[optB86b-vdW] Hg2PdK2 (Cmce, No. 64): theoretical density = 6.50 g/cm³, energy above the lowest-energy combination of other phases = 10 meV/atom, DOS at E_F = 0.38 per eV per atom
[B3LYP] α-Rh2As: cell volume per atom = 15.9 Å^3/atom
[r2SCAN meta-GGA] TiNbC (P3m1), neutral C vacancy: total magnetic moment change ΔM upon vacancy formation = -6.24 μ_B
[r2SCAN meta-GGA] MgLaSiO4F (C2/c, No. 15): cell volume per atom = 12.2 Å^3/atom
[r2SCAN meta-GGA] Co2TeO6 (P42/mnm): net spin moment = 0.00 μB/atom
[r2SCAN+rVV10] K2SbOF5(001) surface (Cm, No. 8): specific surface energy = 0.30 J m-2
[r2SCAN meta-GGA] Rb3BiS3 (P213): net spin moment = 0.00 μB/atom
[an optimally tuned hybrid (PBE-based, with a spin-orbit correction)] AgAc3SiSe7 (P6_3, No. 173): computed direct–fundamental bandgap difference (optimally tuned hybrid functional) = 0.21 eV